DD-RSH-CAM with spin-orbit coupling gives LiBe2GaSe4 in Pc a theoretical band gap of 3.59 eV.
DFT-PBEsol predicts that cubic PaGe in Fm-3m, no. 225 has a theoretical band gap of 0.00 eV.
DFT-r2SCAN gives AlB4P4N in R3m a theoretical band gap of 1.36 eV.
DFT-r2SCAN gives cubic Tm4PtAl in F-43m, no. 216 (remark: 4f levels left out) a theoretical band gap of 0.00 eV.
G0W0 with spin-orbit coupling gives α-PbO2-type GeO2 in Pbcn a theoretical band gap of 4.71 eV. When GeO2 (rutile, P42/mnm) is measured, the band gap is 4.68 eV.
DFT-HSE06 predicts that tetragonal Mg3VS4 in I4/mmm, no. 139 has a theoretical band gap of 2.92 eV.
an optimally tuned hybrid with spin-orbit coupling predicts that monoclinic InPSe2S2 in C2, no. 5 has a theoretical band gap of 3.26 eV.
DFT-HSE06 predicts that LiZrPtGa in F-43m has a theoretical band gap of 1.82 eV.